First-principles data

Hf2TiTe6 (P-3m1), +2% biaxial strain in the (0001) plane; r2SCAN-L; computed bandgap 0.00 eV
Zr2CoGe (P21/m); MS0; density of electronic states g(E) within roughly 0.2 eV on either side of the Fermi level 0.902 states/eV per atom
Ca3SeC3 (P-6m2), +2% biaxial strain in the (0001) plane, other dimensions held; PET-MAD-S 1.6+D3(BJ) (machine-learned potential); strain-induced change in total energy 7.764 meV atom⁻¹; direction-averaged in-plane stress σip (positive for tension) 3.229 GPa
ScTiZr6Cu4 (I4mm), under biaxial strain of +2.4% in the (001) plane; hybrid DFT (HSE06); cell volume per atom 19.4 Å3/atom
NbVRh4Sn2 (Cmmm); hybrid DFT (HSE06) (remark: not the ground state); computed bandgap 0.00 eV
LiMoOsAl (F-43m), under biaxial strain of -2.4% in the (001) plane; DFT (r2SCAN); minimum optical phonon frequency ω_min at the Γ point (imaginary modes negative) 186.7 cm⁻¹
SiC (silicon carbide) (P42/mnm), -3% [100] uniaxial strain, lateral dimensions fixed; DFT (r2SCAN); strain-induced change in total energy 12.02 meV atom⁻¹; applied uniaxial stress (σ > 0 for tension) -11.83 GPa
Sb4S5 (P21); r2SCAN+D3(BJ); hole eff. mass (directional harmonic avg.) 1.490 m0
LiYS2 (I41/amd), (001) biaxial strain, ε∥ = +1.6%, ε⊥ = 0; DFT (PBEsol); minimum optical phonon frequency ω_min at the Γ point (imaginary modes negative) 103.1 cm⁻¹; ⟨ε∞⟩ 6.206; direction-averaged n(0) 2.491; Δn (ne − no) -0.041
Bi2Se3 (bismuth(III) selenide) (P21/m), (100) biaxial strain, ε∥ = -4.5%, ε⊥ = 0; hybrid DFT (HSE06); computed bandgap 1.34 eV [experiment: unstrained Bi2Se3 (tetradymite, R-3m): band gap = 0.27 eV (298 K)]
Mg2ScPd3 (P4/mmm), uniaxial strain ε = +1.5% along [110]; DFT (PBEsol); computed bandgap 0.00 eV
orthorhombic MgSiN2 (Pna21), -1.2% uniaxial strain along [100]; MACE-MPA-0 (machine-learned potential); cell volume per atom 10.8 Å3/atom